{"formula": "an isolated pair of neutral Ne and Al atoms", "case": "lowest electronic state found, spin-unrestricted", "xc": "scalar-relativistic r2SCAN", "number of spin-up minus spin-down electrons with the atoms 1.5 Å apart": 1, "number of spin-up minus spin-down electrons with the atoms 1.6 Å apart": 1, "number of spin-up minus spin-down electrons with the atoms 1.8 Å apart": 1, "number of spin-up minus spin-down electrons with the atoms 2 Å apart": 1, "number of spin-up minus spin-down electrons with the atoms 2.2 Å apart": 1, "number of spin-up minus spin-down electrons with the atoms 2.4 Å apart": 1}
{"formula": "the gas-phase dissociation GaMe2(OiPr)⁻ → GaMe2⁻ + OiPr", "xc": "ωB97M-V//ωB97X-D3(BJ)", "remark": "not checked against measurements", "dissociation energy D_0 [eV]": 3.15}
{"formula": "reaction Sc(Me-amd)* → Sc* + Me-amd* on Sc/Si-terminated ScSi(010) (axes c < a < b)", "case": "Me-amd: N,N'-dimethylacetamidinate", "xc": "rev-vdW-DF2", "remark": "this method puts whole depositions too far uphill; the program warned about an electronic state", "reaction energy with each species adsorbed separately [eV]": 1.00}
{"formula": "(100) facet of HfF4", "case": "reaction Hf* + 4 F* + 3 SiCl4(g) → Hf vacancy + HfFCl3(g) + 3 SiFCl3(g) at a top Hf atom (originally bonded to 6 F), surface unit cell of 1.52 nm²", "xc": "r2SCAN+rVV10", "remark": "this method missed its lab check on which materials etch", "overall reaction energy, normalised to the number of atoms removed [eV]": 2.58}
{"formula": "CO overlayer on tetragonal WSi2(112) with Si termination", "case": "1.24 nm² surface supercell", "xc": "rev-vdW-DF2", "remark": "not checked against measurements; at best metastable in rev-vdW-DF2; lies above a mixture of thinner and denser layers in rev-vdW-DF2", "average adsorption energy per adsorbate at a coverage of 3.2 nm⁻² (negative if bound) [eV]": -0.72}
{"formula": "clean Cu(100)", "case": "ordered monolayer of the carboxylic acid C3H6O2 (R-COOH → RCOO* + ½ H2, R = ethyl), 3.94 × 10¹⁴ molecules/cm², 1 per cell", "xc": "rev-vdW-DF2", "remark": "not checked against measurements", "ΔE_rxn per molecule (vs uncoated surface + gas, negative if favourable) [eV]": -1.02, "energy change per unit area on reaction of the gas with the uncoated surface (negative if energy is released) [eV/nm²]": -4.0, "surface work function prior to functionalisation [eV]": 4.81}
{"formula": "Sr2Cu6P5", "sg": "I4/mmm", "case": "r2SCAN structure", "xc": "HSE06 + Boltzmann transport with a constant relaxation time", "remark": "the same calculation in r2SCAN missed its lab check on Hall coefficients for a constant mean free path", "ordinary Hall coefficient for B ∥ a and ω_cτ ≪ 1 at 295 K (R_H < 0 for electrons) [×10⁻¹⁰ m³/C]": 8.98, "weak-field ordinary Hall constant at 295 K for a c-axis field (positive if hole-like) [×10⁻¹⁰ m³/C]": 5.14, "ordinary R_H at 295 K (low-field limit, directional average, negative if electron-like) [×10⁻¹⁰ m³/C]": 7.70}
{"formula": "Pca2₁ ZrO2 with 18.8% Cr on cation sites, compensated by vacancies on 4.69% of O sites", "case": "zero external stress, random alloy modelled by one Zr26Cr6O61 SQS", "xc": "DFT-HSE06", "remark": "not checked against measurements; the polar phase is strongly distorted", "Hill bulk modulus, B_H [GPa]": 147, "G_H [GPa]": 72}
{"formula": "Si2Cl6 adsorbed on α-quartz SiO2(0001) with 9.7 geminal silanols per nm²", "case": "coverage 0.70 per nm², intact", "xc": "RPBE-D3//r2SCAN+rVV10", "remark": "the same calculation in r2SCAN+rVV10 missed its lab check", "adsorption energy, negative when adsorption is favourable [eV]": -0.42}
{"formula": "reaction of adsorbed H2O with adsorbed I to give adsorbed HI and OH on silicon-terminated IrSi(011) (lattice constants b < a < c)", "xc": "harmonic transition-state theory on RPBE//rev-vdW-DF2", "remark": "a lower minimum lies just before the saddle; probably too high; no saddle, and the path may rise further", "log10 of the forward rate coefficient in s⁻¹ per surface site at 200 °C, for unit coverages of the reactants": 8.5, "log10 of the forward rate coefficient in s⁻¹ per surface site at 300 °C, for unit coverages of the reactants": 9.5, "log10 of the forward rate coefficient in s⁻¹ per surface site at 400 °C, for unit coverages of the reactants": 10.2}
{"formula": "[Y(C2H5O7P2)(OH)(H2O)6]- in aqueous media", "case": "dodecahedral, singlet, ligand bound by 1 phosphoryl O, protonated at alcohol O and phosphoryl O; ligand, in any protonation state: 1-hydroxyethane-1,1-diphosphonate", "xc": "ωB97M-V/SMD//B3LYP-D4 with no outer waters", "highest occupied molecular orbital (HOMO) energy [eV]": -9.453, "E(LUMO) (may correspond to a diffuse state) [eV]": 0.573, "solvation energy from a continuum solvent model [kJ mol⁻¹]": -549.0, "electric dipole moment μ (centre-of-mass origin) [D]": 31.01}
{"formula": "amorphous multicomponent oxide with In, Ga and Zn cations in a mole ratio of 2:1:1", "case": "In atom (bonded to 5 O at 2.04 to 2.23 Å), undefected host, quenched structure no. 1", "xc": "DFT-r2SCAN", "remark": "such values missed their lab check, which had only other elements; a learned potential made the glass", "quadrupole coupling constant C_Q of ¹¹⁵In [MHz]": 172, "electric field gradient asymmetry parameter": 0.44}
{"formula": "InGaZnO4 (amorphous, low density, 5.53 g/cm³)", "case": "O atom (neighbours Ga at 1.85 Å (which has 4 O), In at 2.08 Å (5 O), In at 2.09 Å (5 O)), defect-free, melt-quenched sample 3, broadened by 1 eV, energy scale aligned to the experimental peak of ZnO", "xc": "r2SCAN with a full core hole", "remark": "such values missed their lab check; a learned potential made the glass", "photon energy at which the O K-edge absorption cross section first reaches 0.25 Mb [eV]": 531.82, "O K-edge absorption centroid position in the 528–548 eV window [eV]": 538.66, "O K-edge XANES peak energy (peak 1 of 3) [eV]": 533.7, "energy of the 2nd of 3 peaks in the O K-edge XANES [eV]": 538.8, "energy of the 3rd of 3 peaks in the O K-edge XAS spectrum [eV]": 544.1}
{"formula": "third transition state in the aqueous cleavage of the Si-Si bond of SiH2(OH)-SiH2OH (a cluster model of silicon) by water", "case": "3 further explicit waters, in pure water, associative path; at this point: 3 H transfers", "xc": "ωB97M-V/SMD//B3LYP-D4", "IAO charge on the central Si atom [e]": 1.36, "IAO charge on the leaving Si [e]": 0.37}
{"formula": "c-BN", "case": "Si substitutional on B, lowest-energy configuration for each charge state", "xc": "DFT-r2SCAN", "remark": "not checked against measurements", "relaxation volume of the defect with charge +1, electron chemical potential at the VBM [Å³]": 6.9, "ΔV_rel (q = +1, E_F = E_C) [Å³]": 7.4, "strain derivative of the defect formation energy, dE_f/dε, for biaxial tension in the (001) plane, q = +1, E_F at the VBM [meV/%]": -265, "∂E_form/∂ε for [110] uniaxial loading with free lateral relaxation, tensile strain positive, charge +1, Fermi energy at the VBM [meV/%]": -133}
{"formula": "amorphous In-Ga-Zn oxide (In:Ga:Zn = 3:1:1)", "case": "O atom (neighbours Zn at 2.10 Å (which has 4 O), In at 2.11 Å (6 O), In at 2.11 Å (5 O); 2.42 Å from the defect) at interstitial H (charge 0; as H on metal; nearest metals Zn at 1.7 Å, Zn at 2.0 Å, In at 2.9 Å, In at 3.0 Å and In at 3.2 Å)", "xc": "HSE06 on r2SCAN geometries", "remark": "a learned potential made the glass; the structure isn't a minimum in HSE06; this form is never the stable one in HSE06", "atomic s spin population ρ_s in the PAW sphere [electrons]": 0.005, "p-electron spin moment of the atom within its PAW sphere [electrons]": 0.132}
{"formula": "4H-SiC", "sg": "#186", "case": "defect pair of a P substitutional on Si and a Si monovacancy, 4H polytype, charge -1, spin 1, on the hexagonal site of Si and the quasi-cubic site of Si, about Cs symmetry, nucleus: C with 4 Si at 1.88 to 1.91 Å, 2.95 Å from the atom with the most spin, mean of 2 alike", "xc": "r2SCAN on HSE06 geometries", "local spin population from Voronoi analysis [electrons]": 0.046}
{"formula": "GaAs (F-43m) with C replacing 1.56% of the As atoms (3.4×10²⁰ cm⁻³)", "case": "periodically repeated neutral dopants, lattice constants fixed at the undoped r2SCAN values, no SOC", "xc": "TASK on r2SCAN geometries", "remark": "not checked against measurements", "Fermi level depth below the valence band maximum (undoped host, rigid-band approximation, same hole concentration) [eV]": 0.151, "Fermi-level DOS of the undoped crystal in the rigid-band approximation (RBA) at the same hole density p [per eV per cm³]": 3.5e+21}
{"formula": "orthorhombic IrB", "sg": "#63", "xc": "optB88-vdW//rev-vdW-DF2", "remark": "not checked against measurements", "ΔH_f [eV atom⁻¹]": -0.20}
{"formula": "C11b MoSi2(110) / 4 atomic planes of bcc Ta(110) / C11b MoSi2(110) junction", "case": "stack listed bottom to top, 3:7:3 surface unit cells, maximum strain 2.1%, twist between close-packed rows of successive crystals 6° then 6°", "xc": "DFT-r2SCAN", "remark": "an idealized interface", "net Bader charge per unit area of the lower MoSi2 [e/nm²]": -3.8, "Q_Bader/A of the Ta [e/nm²]": 7.6, "net charge per unit area of the upper MoSi2 from Bader analysis [e/nm²]": -3.8}
{"formula": "H-covered Si(001)-(2×1) with unrebonded SB step edges, apart from the reacting sites", "case": "reaction Br* + H* → HBr(g) (recombinative desorption) at two neighbouring atoms of a step's edge (Ge-Br and Ge-H), surface cell area 4.73 nm²", "xc": "rev-vdW-DF2//r2SCAN+rVV10", "remark": "not checked against measurements; a state with two lone dangling bonds may have a lower, spin-polarized form; its electronic state is in doubt", "ΔE_rxn (separated products) [eV]": 2.45, "E_des of the gaseous product [eV]": 0.37}
{"formula": "dissociative electron attachment to gas-phase HfHF2 yielding HfF2⁻ + H", "xc": "ωB97M-V//ωB97X-D3(BJ)", "remark": "not checked against measurements", "thermodynamic threshold energy at 0 K [eV]": 2.10}
{"formula": "clean molybdenum (110) versus OH-terminated amorphous SiO2 (4.1 OH/nm²)", "case": "initial uptake of tricarbonyl(trimethylenemethane)ruthenium with no inhibitor, precursor pressure of 10 Pa", "xc": "transition-state theory on rev-vdW-DF2//r2SCAN+rVV10 (no better than guessing on published processes)", "remark": "this method missed its lab check on sticking probabilities; first steps on ideal surfaces, not a film's selectivity; one patch of a glass that a learned potential made; the reference surface relaxed to a lower form; the slab has a lower form; this approach missed its lab check on selectivity; uptake on Mo(110) may be too high", "log10(R_Mo(110)/R_SiO2) for uptake at 150 °C": 8.7}
{"formula": "a-In-Ga-O (cation ratio In:Ga = 1:1)", "case": "O atom (bonded to 3 In and 1 Ga; 2.71 Å from the defect) at interstitial H (charge -1; as a hydroxyl; nearest metals In at 2.4 Å, In at 2.5 Å, Ga at 2.8 Å, In at 2.9 Å and In at 3.0 Å)", "xc": "HSE06 on r2SCAN geometries", "remark": "such values missed their lab check; a learned potential made the glass; it may ionize in a larger cell; metals trap two of the electrons, and in HSE06 such forms are almost never as stable as charge +1; includes a lasting rearrangement of the glass; the sign means little, as η is near 1", "¹⁷O quadrupolar coupling constant C_Q [MHz]": 3.05}